DFT results

Within revPBE, Co₃PtNi₃ (#160) (uniaxial [0001] strain of +2%) is found to have a density of states within about 0.2 eV of the Fermi level of 1.235 states/eV per atom, a spin polarisation near the Fermi level of -73.86 % and a largest spin moment on one atom of 1.722 μB.
Within LAK, ZrMoC₂ (#166) (uniaxial [0001] strain of -1.2%) is found to have a density of states within about 0.2 eV of the Fermi level of 0.304 states/eV per atom and a mean Fermi velocity of 5.289 10⁵ m/s.
Within RPBE, Ta₃Co₃Ge₂Si (#174) is found to have a density of states within about 0.2 eV of the Fermi level of 0.780 states/eV per atom.
Fe₃Se₄ (#12) ((010) biaxial strain, ε = -1.6%) was studied in GGA-PBEsol, where its density of states within about 0.2 eV of the Fermi level equals 0.876 states/eV per atom, its spin polarisation near the Fermi level equals -12.78 % and its largest spin moment on one atom equals 1.011 μB. In experiments on unstrained Fe3Se4 (monoclinic, pseudo NiAs type, C2/m), the ordered moment is 2.27 μB (powder, for Fe, 4.2 K, Fe(2) site, 4(i), neutron diffraction).
Within GGA-PBE, Mg₄PdZn (#12) (uniaxial [010] strain of -0.5%) is found to have a density of states within about 0.2 eV of the Fermi level of 0.283 states/eV per atom.
Within r2SCAN+rVV10, Mo2CSi (R-3m) is found to have a density of states within about 0.2 eV of the Fermi level of 0.694 states/eV per atom and a mean Fermi velocity of 4.212 10⁵ m/s.
Within DFT-LDA, Fe2Pt3PdNi2 (Pmm2) (-0.8% uniaxial strain along [001]) is found to have a density of states within about 0.2 eV of the Fermi level of 0.967 states/eV per atom, a spin polarisation near the Fermi level of -53.38 % and a largest spin moment on one atom of 3.121 μB.
An ultrathin sheet of VSe₂ was studied in DFT-LDA, where its density of states within about 0.2 eV of the Fermi level equals 0.726 states/eV per atom, its spin polarisation near the Fermi level equals -11.11 % and its largest spin moment on one atom equals 0.276 μB.
Within r2SCAN+rVV10, Pt₃S₂Se₄ (#8) (remark: doubtful) is found to have a density of states within about 0.2 eV of the Fermi level of 0.132 states/eV per atom.
CdI2-type FeCl₂ was studied in rev-vdW-DF2, where its density of states within about 0.2 eV of the Fermi level equals 0.807 states/eV per atom, its mean Fermi velocity equals 1.469 10⁵ m/s, its spin polarisation near the Fermi level equals -100 % and its largest spin moment on one atom equals 3.498 μB. Experiment gives FeCl2 (hexagonal, R-3m) an ordered moment of 4.4 μB (for Fe, neutron diffraction).
BiFeO₃ (#160) (under an applied pressure of 16 GPa) was studied in revPBE, where its density of states within about 0.2 eV of the Fermi level equals 0.537 states/eV per atom, its spin polarisation near the Fermi level equals -68.84 % and its largest spin moment on one atom equals 2.163 μB. Experiment gives BiFeO3 (perovskite, R3c) at ambient pressure an ordered moment of 3.7 μB (for Fe, neutron diffraction).
CsCl-type LaAg (#221) was studied in PBE+D3, where its density of states within about 0.2 eV of the Fermi level equals 1.182 states/eV per atom and its mean Fermi velocity equals 4.356 10⁵ m/s.
RuCu (C2/m) was studied in GGA-PBE, where its density of states within about 0.2 eV of the Fermi level equals 0.851 states/eV per atom and its mean Fermi velocity equals 3.251 10⁵ m/s.
ordered Sn₀.₂₅Ge₀.₇₅ (#186) (uniaxial [0001] strain of +3%) was studied in DFT-LDA, where its density of states within about 0.2 eV of the Fermi level equals 0.092 states/eV per atom, its energy relative to the unstrained cell equals 8.244 meV/atom and its uniaxial stress, positive in tension equals 3.414 GPa.
Within GGA-PBE, Pd₃Au (#221) (with the lattice vectors of Ag₃Au) is found to have a density of states within about 0.2 eV of the Fermi level of 1.427 states/eV per atom.
Within optB88-vdW, NbWS4 (Cm) (-4.5% uniaxial strain along [010], other dimensions held) is found to have a density of states within about 0.2 eV of the Fermi level of 0.537 states/eV per atom, an energy relative to the unstrained cell of 27.61 meV/atom and a uniaxial stress, positive in tension of -10.76 GPa.